When a Si atom (in SiH3; bonded to 3 H, and to 2 Ni of the surface) of reacted SiH3Cl (split into SiH3 (on Ni) and Cl (on Al and Ni)) on bare, unpassivated (110) NiAl (surface coverage 1.08 nm⁻²) is calculated with r2SCAN+rVV10 (remark: other products may be lower), the smallest bonded Si–H distance is 1.49 Å, the maximum Si–H bond length is 1.67 Å, the shortest adsorbate–surface Si–Ni distance is 2.26 Å, the d_max(Si–Ni) to the surface is 2.38 Å and the Δz above the uppermost heavy atom of the adsorbate-free surface is 1.8 Å.
When a Si atom (bonded to 3 H and N, and to N of the surface) of intact adsorbed trisilylamine on bare, unpassivated (100) TiN (surface coverage 0.86 nm⁻²) is calculated with r2SCAN+rVV10 (remark: at best metastable, as a reacted form is lower), the smallest bonded Si–H distance is 1.50 Å, the maximum Si–H bond length is 1.63 Å, the bond length d(Si-N) is 1.83 Å, the Si(adsorbate)-N(surface) bond distance is 1.75 Å and the Δz above the uppermost heavy atom of the adsorbate-free surface is 1.8 Å.
When a Si atom (in H5Si2; bonded to 3 H and Si) of reacted Si2H6 (split into H5Si2 (on O) and H (on Al)) on bare (0001) surface of α-Al₂O₃ (surface coverage 0.73 nm⁻²) is calculated with r2SCAN+rVV10 (remark: other products may be lower), the smallest bonded Si–H distance is 1.47 Å, the maximum Si–H bond length is 1.53 Å, the Si-Si bond distance is 2.35 Å and the Δz above the uppermost heavy atom of the adsorbate-free surface is 2.6 Å.
When a Si atom (in H8NSi3; bonded to 3 H and N; Si-N 1.70 Å) of reacted trisilylamine (split into H8NSi3 (on Si) and H (on Si)) on bare Si(100), with buckled dimers (p(2×2)) (coverage 0.85 per nm²) is calculated with r2SCAN+rVV10 (remark: other products may be lower), the smallest bonded Si–H distance is 1.48 Å, the maximum Si–H bond length is 1.57 Å and the Δz above the uppermost heavy atom of the adsorbate-free surface is 1.9 Å.
We ran r2SCAN+rVV10 on a Si atom (in SiH3; bonded to 3 H, and to 3 Mo of the surface) of the adsorbed product of the step SiH3(NiPr2) → SiH3* + NiPr2* on bare Mo(110) (coverage 0.89 per nm²) (remark: the product may have lower forms) and found that its smallest bonded Si–H distance is 1.49 Å, its maximum Si–H bond length is 1.72 Å, its shortest adsorbate–surface Si–Mo distance is 2.50 Å, its d_max(Si–Mo) to the surface is 2.57 Å and its Δz above the uppermost heavy atom of the adsorbate-free surface is 1.9 Å.
When a Si atom (bonded to 3 H and N) of gaseous (dimethylamino)silane (SiH3(NMe2)) (free molecule) is calculated with r2SCAN+rVV10, the smallest bonded Si–H distance is 1.48 Å, the maximum Si–H bond length is 1.50 Å and the bond length d(Si-N) is 1.72 Å.
We ran r2SCAN+rVV10 on a Si atom (in H4NSi3; bonded to 2 H and N, and to 2 Ir of the surface) of reacted trisilylamine (split into H4NSi3 (on Ir and O) and 5 × H (on Ir)) on Ir(111) slab with a p(2×2) array of O adatoms in threefold fcc positions (¼ monolayer) (surface coverage 0.98 nm⁻²) (remark: other products may be lower) and found that its smallest bonded Si–H distance is 1.48 Å, its maximum Si–H bond length is 1.49 Å, its bond length d(Si-N) is 1.81 Å, its shortest adsorbate–surface Si–Ir distance is 2.41 Å, its d_max(Si–Ir) to the surface is 2.80 Å and its Δz above the uppermost heavy atom of the adsorbate-free surface is 1.0 Å.
When a Si atom (in SiH3; bonded to 3 H, and to 3 Co of the surface) of reacted SiH4 (split into SiH3 (on Co) and H (on Co)) on bare Co(0001) (coverage 1.19 per nm²) is calculated with r2SCAN+rVV10 (remark: other products may be lower), the smallest bonded Si–H distance is 1.48 Å, the maximum Si–H bond length is 1.69 Å, the Si(adsorbate)-Co(surface) bond distance is 2.25 Å and the Δz above the uppermost heavy atom of the adsorbate-free surface is 1.8 Å.
We ran r2SCAN+rVV10 on a Si atom (in C4H12NSi; bonded to 2 H and N, and to Co of the surface) of reacted SiH3(NEt2) (split into C4H12NSi (on Co and Si) and H (on Co and Si)) on (111)-oriented CoSi₂ with a bare surface ending in the atomic planes Si, Co, Si (surface coverage 0.91 nm⁻²) (remark: other products may be lower) and found that its smallest bonded Si–H distance is 1.49 Å, its maximum Si–H bond length is 1.50 Å, its bond length d(Si-N) is 1.88 Å, its Si(adsorbate)-Co(surface) bond distance is 2.25 Å and its Δz above the uppermost heavy atom of the adsorbate-free surface is 1.8 Å.
When a Si atom (bonded to 3 H and N) of intact adsorbed trisilylamine on uncovered (111) face of copper (surface coverage 1.14 nm⁻²) is calculated with r2SCAN+rVV10, the smallest bonded Si–H distance is 1.48 Å, the maximum Si–H bond length is 1.49 Å, the bond length d(Si-N) is 1.76 Å and the Δz above the uppermost heavy atom of the adsorbate-free surface is 3.2 Å.
When a Si atom (bonded to 3 H and N) of intact adsorbed SiH3(NiPr2) on amorphous HfO₂ with 6.7 OH groups/nm² (surface coverage 0.84 nm⁻²) is calculated with r2SCAN+rVV10 (remark: one small patch, and a learned potential made the glass), the smallest bonded Si–H distance is 1.48 Å, the maximum Si–H bond length is 1.51 Å, the bond length d(Si-N) is 1.71 Å and the Δz above the uppermost heavy atom of the adsorbate-free surface is -0.8 Å.
We ran r2SCAN+rVV10 on a Si atom (in H8NSi3; bonded to 3 H and N; Si-N 1.75 Å) of reacted trisilylamine (split into H8NSi3 (on Ge) and H (on Ge)) on p(2×2) asymmetric-dimer reconstruction of clean Ge(100) (surface coverage 0.78 nm⁻²) (remark: other products may be lower) and found that its smallest bonded Si–H distance is 1.48 Å, its maximum Si–H bond length is 1.49 Å and its Δz above the uppermost heavy atom of the adsorbate-free surface is 1.8 Å.